DD-PBE0 on HSE06 geometries gives the point defect Fe_Mg in B1 MgO (charge -1, spin 3/2, about D2h symmetry, nucleus: Mg with 6 O at 2.00 to 2.11 Å, 4.22 Å from the atom with the most spin, mean of 4 alike) a ²⁵Mg nuclear quadrupole coupling constant of -5.29 MHz and an atomic spin population (Voronoi partitioning) of 0.003 electrons.
r²SCAN on HSE06 geometries gives the Mg_C-Sn_C associate in cubic C (Fd3̄m, No. 227) (charge +1, spin 1/2, about Cs symmetry, nucleus: Mg with 9 C at 1.83 to 2.07 Å and 1 Sn at 2.26 Å, part of the defect, 3.71 Å from the atom with the most spin) a ²⁵Mg nuclear quadrupole coupling constant of -8.23 MHz and an atomic spin population (Voronoi partitioning) of 0.014 electrons.
DD-PBE0 on HSE06 geometries gives the Cl_O-Mg_Ga associate in monoclinic Ga₂O₃ (charge +1, spin 1/2, on the O site with 3 Ga at a mean 1.91 Å and the Ga site with 6 O at a mean 2.00 Å, about C1 symmetry, nucleus: Mg with 5 O at 1.95 to 2.17 Å and 1 Cl at 2.40 Å, part of the defect, 2.17 Å from the atom with the most spin) (remark: the sign means little, as η is near 1) a ²⁵Mg nuclear quadrupole coupling constant of 8.62 MHz.
PBEsol on HSE06 geometries predicts that Mg on Al's site next to Y on Al's site in alpha-Al2O3 (R-3c) (charge +2, spin 3/2, about C1 symmetry, nucleus: Mg with 5 O at 1.89 to 2.41 Å, part of the defect, 2.52 Å from the atom with the most spin) has a ²⁵Mg nuclear quadrupole coupling constant of 15.0 MHz and an atomic spin population (Voronoi partitioning) of 0.002 electrons.